Simulation summary

Co11Pd3 in P3m1 | SevenNet-l3i5 (machine-learned potential) | K0 209 GPa
LaIrSb in P-62m | DFT (r2SCAN) | K0 110 GPa
Ta3Nb3Mo2 in R-3m | PET-OMat-S (machine-learned potential) | K0 197 GPa
ordered Ba0.875Ca0.125Pb2 in Pm, #6 | PET-MAD-S 1.6 (machine-learned potential) | K0 22 GPa
LaPd5Ag2 in I4/mmm, #139 | DFT (PBEsol) | K0 140 GPa
ZrFeNi3Pd in R3m | EAM (force field) | K0 189 GPa
CoSeCl in C2/m, #12 | r2SCAN+rVV10 | K0 40 GPa
NaCuAgPS4 in I-4 | DFT (PBEsol) | K0 57 GPa
Mg2TeCl2 in R-3m, #166 | rVV10 | K0 28 GPa
La4PtAu3Ge8 in Cm, #8 | PET-MAD-S 1.6 (machine-learned potential) | K0 79 GPa
ZnHg2Te3 in Cmc21 | Stillinger-Weber (force field) | K0 45 GPa
In2Ga4As3Sb3 in P31m, #157 | DFT (PBEsol) | K0 55 GPa